Formula	Space group	Case	Functional	Remark	Result
dimer-reconstructed clean (100) surface of germanium, p(2×2) with buckled dimers	-	etch step (*Ge)2(*GeCl)GeCl → the surface without it + GeCl2(g) (GeCl2 leaving, with its neighbour's Cl; once the site has reacted with 1 Cl2), simulation cell with a 1.28 nm² cross-section parallel to the surface	r²SCAN+rVV10	this method missed its lab check on desorption; for the first to leave a perfect terrace; other bonds change too	energy of reaction with the products at infinite separation 3.84 eV; E_des of the gaseous product 1.57 eV
amorphous In-Ga-Zn oxide (In:Ga:Zn = 2:2:1)	-	O atom (bonded to 2 Ga and 2 Zn; to 2 Ga and 1 Zn without the defect; 3.54 Å from the defect) at interstitial H (charge -1; as a hydroxyl; nearest metals In at 2.5 Å, Zn at 2.5 Å, In at 2.9 Å, Zn at 3.0 Å and In at 3.2 Å)	LAK on r²SCAN geometries	such values missed their lab check; a learned potential made the glass; metals trap two of the electrons, and in HSE06 such forms are almost never as stable as charge +1; includes a lasting rearrangement of the glass; the sign means little, as η is near 1	C_Q(¹⁷O) -1.66 MHz
amorphous InGaZnO₄ surface bearing 6.9 OH groups per nm²	-	reaction O-Sn(iPr)(NMe2)2* + H2O → O-Sn(iPr)(NMe2)(OH)* + HNMe2 (co-reactant's ligand exchange; following O-H* + Sn(iPr)(NMe2)3 → O-Sn(iPr)(NMe2)2* + HNMe2; the grafted Sn is bonded to two O of the surface), cell cross-section 1.16 nm² parallel to the surface	transition-state theory on HSE06-D3(BJ)//r²SCAN+rVV10	r2SCAN+rVV10 missed its lab check on barriers; one patch of a glass that a learned potential made	log10 of the surface reaction rate constant in s⁻¹, starting from the adsorbed state, at 300 °C 6.3; log10 of the surface reaction rate constant in s⁻¹, starting from the adsorbed state, at 400 °C 7.3
bare amorphous HfO2	-	butanethiol adsorbed, 1.19 nm² cell, gas at 10 Pa	transition-state theory on ωB97M-V//r²SCAN+rVV10	not checked against measurements; one patch of a glass that a learned potential made	log₁₀ of the equilibrium fractional surface coverage of the undissociated molecule at 250 °C, reactions excluded 0.0
step in which adsorbed CCHCHCHCCHCH₂CO and adsorbed O react to give adsorbed CCHCHCHCCCH₂CO and adsorbed OH on Rh(211)	-	-	rev-vdW-DF2	-	dTS(C-H), breaking bond 1.37 Å; hydrogen-oxygen distance in the activated complex (bond being formed) 1.24 Å; modulus of the imaginary harmonic frequency of the transition structure on a rigid slab 1422 cm-1; q_ads(TS), net Bader charge -1.31 e; ΔZPE‡ (forward) -0.15 eV
gas-phase TiCl₃⁺ production via e⁻ + TiCl₃(NC₄H₈) → TiCl₃⁺ + NC₄H₈ + 2e⁻	-	ligand: pyrrolidino	r²SCAN-D4//ωB97X-D3(BJ)	not checked against measurements	thermochemical threshold at 0 K 11.84 eV
Si on Hf's site in a stack of amorphous HfO₂ between TaN(001) electrodes with 4.8 more O per nm²	-	interface #1, 3.0 Å from the electrode's outermost atomic layer, first shell of 1 N and 6 O, 8.0×10¹³/cm²	LAK	one site in one model; includes a wider rearrangement of the stack; another form of the defect shifts it differently; only its sign was checked against measurements	ΔΦB,n (> 0 when the effective work function increases) -0.12 eV
BuNH2 adsorbed on hydroxylated anatase TiO2(001), with 4.7 terminal OH per nm²	-	coverage 0.78 × 10¹⁴ cm⁻², molecular state	rev-vdW-DF2//r²SCAN+rVV10	not checked against measurements; the real surface's reconstruction is left out; at best metastable, as a reacted form is lower in r2SCAN+rVV10	adsorption energy (negative if bound) -1.07 eV
wurtzite aluminum nitride	P6₃mc	pair made of the N self-interstitial and the N self-interstitial (Nᵢ–Nᵢ), lowest formation energy configuration for each q	HSE06 hybrid DFT	not checked against measurements	defect level E(+1/0) − Ev, hydrostatic strain with ΔV/V₀ = -1.5% 2.661 eV; defect level E(+1/0) − Ev, hydrostatic strain with ΔV/V₀ = +1.5% 2.678 eV; (+1/0) charge transition level above the VBM at -2% biaxial strain in the (001) plane 2.403 eV; (+1/0) charge transition level above the VBM at +2% biaxial strain in the (001) plane 2.905 eV; Fermi level above EV at which the stable charge state changes between +1 and 0, for the lowest-energy defect orientation at -1% strain under uniaxial stress along [100] 2.680 eV; Fermi level above EV at which the stable charge state changes between +1 and 0, for the lowest-energy defect orientation at +1% strain under uniaxial stress along [100] 2.744 eV
gaseous AsHCl2	-	name: dichloroarsine	binary-encounter-Bethe (BEB) theory on Hartree-Fock orbitals with an ωB97M-V threshold	not checked against measurements	k_ion (Maxwellian electrons, kBT = 2 eV) 2e-16 m³/s; k_ion (Maxwellian electrons, kBT = 3 eV) 1.9e-15 m³/s; k_ion (Maxwellian electrons, kBT = 5 eV) 1.4e-14 m³/s; k_ion (Maxwellian electrons, kBT = 10 eV) 7.2e-14 m³/s
Ti(OMe)4 adsorbed on Si(111), with one H on each top Si atom	-	coverage 0.87 × 10¹⁴ cm⁻², molecular state	r²SCAN+rVV10	-	surface distortion energy 0.01 eV; ΔE_def of the adsorbate 0.02 eV; interaction energy (E_int) of the distorted fragments, adsorbate and surface -0.47 eV; dispersion component of the adsorption energy from the nonlocal correlation functional -0.35 eV
a-SiO₂ with an OH site density of 4.1 sites/nm²	-	bis(cyclopentadienyl)ruthenium adsorbed on a full inhibitor layer of (dimethylamino)trimethylsilane (bound by SiMe3(NMe2) + H* → SiC3H9* + C2H7N; 2.8 per nm²), cell footprint 1.45 nm²	optB88-vdW//r²SCAN+rVV10	not checked against measurements; one patch of a glass that a learned potential made; the slab has a lower form	molecular adsorption energy (negative if bound) -0.72 eV
Cl_Si defect 4.9 Å beneath the Ni/Si-terminated (111) surface of NiSi	-	lattice constants ordered b < a < c	rev-vdW-DF2	this method missed its lab check on pure metals	E_sub (Cl from HCl(g) − ½H₂(g), Si to Si(s)) 2.92 eV
(0001) LaF₃	-	ligand transfer F* + Si(CH3)4 → CH3* + SiF(CH3)3, which hands CH3 to a top La atom (originally bonded to 9 F), simulation cell with a 1.33 nm² cross-section parallel to the surface	RPBE//r²SCAN+rVV10	r2SCAN+rVV10 missed its lab check on barriers	activation energy from the adsorbed state 2.39 eV; energy of the TS referenced to the separated reactants 2.98 eV
NO overlayer on tetragonal MoSi₂(110) (mixed Mo/Si termination)	-	1.25 nm² of surface per periodic cell	harmonic free energies on optB88-vdW//rev-vdW-DF2	not checked against measurements; rough, and ignores reactions	equilibrium surface coverage at 200 °C under 10 Pa of NO 8.0 per nm²; equilibrium surface coverage at 300 °C under 10 Pa of NO 8.0 per nm²; equilibrium surface coverage at 400 °C under 10 Pa of NO 8.0 per nm²
rupture of the B–O bond of B(OH)₂-OSi(OH)₃ (a molecular model of borosilicate glass) by the HF₂⁻ anion in water	-	3 extra explicit H2O, [etchant] = 1 M, associative pathway	DLPNO-CCSD(T)/CBS//B3LYP-D4 plus ωB97M-V/SMD solvation	this method missed its lab check	relative Gibbs energy of the pre-reactive complex (25 °C, separated reactants as zero) 3.2 kJ/mol; free energy of TS1 (B–F formation with H transfer) relative to the isolated reactants at 25 °C 39.7 kJ/mol; free energy of intermediate 1 (adduct) at 25 °C with respect to the separated reactants 8.8 kJ/mol; G(TS2) − G(separated reactants) for H transfer at 25 °C 23.6 kJ/mol; G(INT2, adduct) − G(separated reactants) at 25 °C 13.5 kJ/mol; Gibbs free energy of TS3 (B-O bond cleavage and H transfer) relative to the separated reactants at 25 °C 37.5 kJ/mol